Computed values

Si: silicon with 2 C, 1 N and 1 H added, and 1 Si removed, structure 0039e0
functional: r²SCAN
energy from the start: -4.45 eV

HfO2: monoclinic HfO2 with 2 F and 1 Ti added, and 1 Hf and 1 O removed, structure aa2501
functional: PBEsol
energy from the start: -0.77 eV